First-principles data

1. bare wurtzite ZnO(10-10), ordered monolayer of the phosphonic acid C11H26NO3P (R-PO(OH)2 → RPO3H* + H*, R = 11-aminoundecyl, H* on a surface anion), 2.98 molecules per nm², 1 per cell: rev-vdW-DF2 gauche defect count of the molecular tails 0 per cell, average number of bonds to the surface 2 per molecule, mean bonding distance between oxygen in the molecule and zinc in the surface 1.96 Å
2. clean rutile TiO2 (110) surface, ordered monolayer of the carboxylic acid C5H10O2 (R-COOH → RCOO* + H*, R = butyl, H* on a surface anion), 3.49 × 10¹⁴ molecules/cm², 2 per cell: optB88-vdW on rev-vdW-DF2 geometries (remark: this kind of calculation missed its lab check; sensitive to the slab's thickness; such changes were mostly too negative; protons moved, so the layer isn't quite the equation's product) change in work function after coating, taken as the vacuum-level step with band bending neglected -1.77 eV
3. beta-Ga2O3 (C2/m), Sr on Ga's site, octahedral Ga site, charge -1, no free-carrier scattering, 1e20 defects/cm³, averaged over directions: r²SCAN + T-matrix and Boltzmann transport (remark: this method missed its lab check on dopants that give free carriers; the defect's scattering is probably a little low; probably a little high, from the phonon mesh) κL reduction at 300 K 25 %, increase in inverse thermal conductivity at 300 K 18 m K/kW
4. clean (111) surface of copper, S atom (bonded to 2 C, and to 2 Cu of the surface) of intact adsorbed Et2S, surface coverage 1.14 nm⁻²: r²SCAN ΔSCF on r²SCAN+rVV10 geometries (remark: its lab check passed, but had no case like this) S 2p3/2 core-level binding energy relative to EF (calibrated against one experimental peak) 163.69 eV
5. monoclinic ZrO2 (P2_1/c, No. 14), carbon at the oxygen position complexed with carbon at the oxygen position, charge +1, spin 1/2, on the O site with 3 Zr at a mean 2.09 Å and the O site with 3 Zr at a mean 2.09 Å, about C1 symmetry, nucleus: O with 4 Zr at 2.12 to 2.31 Å, 3.69 Å from the atom with the most spin: DD-PBE0 on HSE06 geometries ¹⁷O isotropic hyperfine coupling constant -5.98 MHz, anisotropic ¹⁷O hyperfine coupling constant b (A∥ = a + 2b) -2.06 MHz, oxygen-17 quadrupole coupling constant (QCC) 0.68 MHz, Voronoi atomic spin population ρ 0.018 electrons
6. O vacancy near the amorphous ZrO2/amorphous SiO2 interface, distance to interface 2 = 4.1 Å, in a-SiO2, Si coordination number 2: HSE06 hybrid DFT (remark: one site in one model) net spin magnetic moment in charge state +1 1 μB, shortest Si···Si separation across the vacancy, charge state +1 4.14 Å, maximum Hirshfeld spin moment on a single atom (Si), charge state +1 0.65 μB
7. the aqueous cleavage of the Hf-O bond of Hf(OH)3-OTi(OH)3 (a cluster model of doped or mixed HfO2) by H3PO4, 3 further explicit waters, etchant at 1 mol/L, a path on which the metal first binds the new group: r²SCAN-D4/SMD//B3LYP-D4 (remark: this method missed its lab check; the metal has fewer neighbors than in many solids, so may react far more easily than its film; the metal may hold too few waters; ωB97M-V's barriers on metals are below measured ones; forms with a further bridge, which can be much lower, were left out) Δ‡G at 25 °C (greatest increase from the reactants or any preceding local minimum) 68.2 kJ/mol, lg(k/s⁻¹) per bond from Eyring theory at 25 °C and c(etchant) = 1 mol/L 0.8
8. the aqueous cleavage of the Si-O bond of Si(OH)2F-OSi(OH)3 (a cluster model of SiO2) by acid hydrolysis with H3O⁺, 2 further explicit waters, etchant at 1 mol/L, associative path: LC-ωPBE-D3(BJ)/SMD//B3LYP-D4 (remark: this method missed its lab check; probably too high, as the hydronium must stay beside the bond) Gibbs free energy of the reactant complex relative to the separated reactants at 25 °C 25.2 kJ/mol, activation free energy from the separated reactants to the first transition state (Si–O bond formation) at 25 °C 61.2 kJ/mol, free-energy difference at 25 °C (first intermediate, an adduct, minus separated reactants) 54.6 kJ/mol, Gibbs free energy of the second transition state (H transfer) relative to the separated reactants at 25 °C 83.1 kJ/mol, Gibbs energy ΔG of the 2nd intermediate (addition complex) relative to the infinitely separated reactants at 25 °C 79.8 kJ/mol, Gibbs free energy of the product complex relative to the separated reactants at 25 °C 50.6 kJ/mol
9. Al substituting for Hf at the 180° domain wall on (010) in ferroelectric orthorhombic (Pca2_1) Hf0.5Zr0.5O2, tetragonal pattern kept, polar layers in register, cation planes ordered alternately along c, -1% biaxial strain transverse to the polar axis, charge -1, defect at (0, 0, 0) (non-polar parent cell), 1 defect per 53 Å² of wall: r²SCAN on r²SCAN+rVV10 geometries (remark: not checked against measurements; uncorrected for its images' field, which can attract the wall) absolute difference in defect energy between the two domains 0.000 eV
10. SiC (P6_3mc, No. 186), P_C at the Si core of the vacancy-type Frank partial, 4H, 1/4[0001] Burgers vector, ⟨11-20⟩ line, (0001) fault, lowest core configuration found, one defect per 12.3 Å of dislocation line: HSE06 on r²SCAN geometries (remark: the same calculation in r2SCAN missed its lab check in Si) segregation energy to the dislocation with EF at VBM + 0.59 eV, sign chosen so that positive means attraction 2.17 eV, segregation energy to the dislocation with EF at VBM + 2.27 eV, sign chosen so that positive means attraction 2.17 eV
11. diamond-cubic Ge (Fd-3m, No. 227), interstitial carbon atom, expt. lattice, defect charge +1, total spin 1/2, symmetry ≈ C2v: r²SCAN on HSE06 geometries N↑ − N↓ summed over all C atoms 0.67 electrons, N↑ − N↓ summed over all Ge atoms 0.33 electrons
12. AlN(10-10) with every top-layer Al capped by one F and every top-layer N capped by one H, recoil ejection of Al from the surface, T = 0 K, cell area A = 0.93 nm², E_recoil = 23.61 eV, outward and ⊥ surface, Al bound to 4 substrate N atoms, height −2.45 Å relative to the topmost atom, single trajectory: r²SCAN molecular dynamics m(Al) within the atomic spheres at t = 35.61 fs 0.11 μB, m(Al) within the atomic spheres at t = 43.07 fs 0.00 μB, m(Al) within the atomic spheres at t = 50.5 fs 0.00 μB, m(Al) within the atomic spheres at t = 59.88 fs 0.00 μB, m(Al) within the atomic spheres at t = 68.67 fs 0.00 μB, m(Al) within the atomic spheres at t = 79.17 fs 0.04 μB